{"compound": "niobium ruthenium boride Nb7Ru6B8", "space_group": "P6/m", "method": "DFT-r2SCAN", "Im ε_inter at ħω = 0.5 eV": 48, "Im ε_inter at ħω = 0.75 eV": 49, "Im ε_inter at ħω = 1 eV": 39, "Im ε_inter at ħω = 1.25 eV": 35, "Im ε_inter at ħω = 1.5 eV": 38, "Im ε_inter at ħω = 2 eV": 35}
{"compound": "magnesium cadmium oxide MgCdO2", "space_group": "Pmmn", "method": "DFT-r2SCAN", "bulk modulus B [GPa]": 155}
{"compound": "MnZn2Ga intermetallic", "space_group": "P4/mmm", "method": "DFT-r2SCAN", "E_f [eV/atom]": -0.13}
{"compound": "RhNb3(PO4)6", "space_group": "R3", "method": "DFT-r2SCAN", "electron eff. mass (ab plane) [m_e]": 7.0, "electron effective mass along c [m_e]": 5.6}
{"compound": "radium gadolinium uranium oxide Ra2GdUO6", "space_group": "Fm-3m", "method": "DFT-HSE06", "computed minimum vertical gap between the valence and conduction bands [eV]": 4.07}
{"compound": "barium lanthanum copper sulfide Ba2LaCu5S6", "space_group": "C2/m", "method": "DFT-r2SCAN", "E_f [eV/atom]": -1.31}
{"compound": "Y3Se2S2", "space_group": "C2/m", "method": "r²SCAN+rVV10", "average atomic basin volume of yttrium from Bader analysis [Å^3]": 15.1, "average atomic basin volume of selenium from Bader analysis [Å^3]": 34.8, "average atomic basin volume of sulfur from Bader analysis [Å^3]": 32.5}
{"compound": "Cr2NiB2", "space_group": "P4/mbm", "method": "DFT-r2SCAN", "E_f [eV/atom]": -0.34}